Simulation summary

| Compound | Space group | Theory | Result |
|---|---|---|---|
| tetragonal intermetallic YPt₆Al | P4/mmm | r²SCAN | principal component of the electric field gradient at the yttrium site 0.75 ×10²¹ V/m²; asymmetry parameter of the electric field gradient at Y 0.00; principal component of the electric field gradient at the aluminum site -0.47 ×10²¹ V/m²; asymmetry parameter of the electric field gradient at Al 0.00; magnitude of the Al quadrupole coupling constant 1.67 MHz; position of the highest-frequency peak in the aluminum NQR spectrum 0.502 MHz |
| tetragonal intermetallic Sc₂RuIn₂ | I4/mmm | r²SCAN | wavelength of the reflectance dip 430 nm; reflectivity at the dip wavelength 57 % |
| tetragonal intermetallic ScHfCuZn | P4mm | r²SCAN | G-modulus 43.9 GPa; Young's modulus E 116 GPa; Poisson's coefficient ν 0.32; density 8.37 g/cm^3; bulk modulus of elasticity 105 GPa; universal elastic anisotropy (AU) 1.1 |
| C36 NbZn₂ | P6₃/mmc | r²SCAN | Im ε_inter at ħω = 3 eV 15; Im ε_inter at ħω = 5 eV 6.7 |
| monoclinic EuFe₄Cm₃O₁₂ | Pm | r²SCAN+U shifted to the HSE06 gap | computed onset–gap separation (E_onset − E_gap) 0.05 eV; optical absorption edge at 10 μm⁻¹ (direct transitions only) 2.45 eV; α_dir(589 nm) 0.00 per μm; theoretical maximum power conversion efficiency of a 0.5 μm thick solar cell from direct absorption 13.6 % |
| monoclinic SrBiCuTe₃ (strontium bismuth copper telluride) | P2₁/m | r²SCAN+rVV10 | C44 16.1 GPa; C55 16.5 GPa; C66 33.8 GPa; C15 -0.7 GPa; C25 -1.2 GPa; C35 -0.1 GPa |
| orthorhombic intermetallic Ca₂Cu₅Ga₄ | Fmmm | r²SCAN | enthalpy of formation -0.3 eV/atom |
| orthorhombic RhSbS | Pca2₁ | r²SCAN | minimum rhodium–sulfur bond distance d_min 2.45 Å; minimum antimony–sulfur bond distance d_min 2.49 Å |
| orthorhombic intermetallic Sr₂Pt₃Zn₅ | Ibam | r²SCAN | g(EF) 0.43 per eV per atom |
| Zr3Al5 | I4/mmm | r²SCAN | ρ × λ (worst axis) 24.3 ×10⁻¹⁶ Ω m² |
| V2W | Fd-3m | r²SCAN | average Bader volume of V 11.3 Å³; average Bader volume of W 19.6 Å³ |
| rhombohedral intermetallic SrNiZn₂ | R3̄m | r²SCAN | n(Ni 3d) per atom summed over filled states 9.1; centroid of the occupied Ni 3d PDOS (EF = 0) -1.53 eV; n(Zn 3d) per atom summed over filled states 10; centroid of the occupied Zn 3d PDOS (EF = 0) -7.43 eV |